{"compound": "Bi2In2O3S3", "space_group": "P1", "method": "r2SCAN+D3(BJ)", "remark": "doubtful: it includes the strain energy of another functional's geometry", "BiInO3–BiInS3 mixing energy (R-3 endmembers as reference) [meV/atom]": 98.69}